Calculations on Si on Hf's site next to interstitial H in monoclinic HfO2 in P21/c (net spin 0 μB at charge +1 and 1 μB at charge 0) with HISS (remark: one charge is never the lowest (negative U); such values missed their lab check) yield a vertical photoionization energy (electron release from charge 0) of 4.61 eV.
With r²SCAN, we obtain for a Hf–F defect pair (Hf_{Si}–Fᵢ) in alpha-quartz silicon dioxide (spin state with total moment 1 μB for defect charge 0 and 0 μB for defect charge -1, metastable form of the defect at charge -1) (remark: from an extrapolated curve; such barriers missed their lab check, and real ones can be far lower) a classical capture barrier from the configuration-coordinate curves (hole capture at charge -1) of 0.02 eV and a Marcus capture barrier (hole capture at charge -1) of 0.00 eV.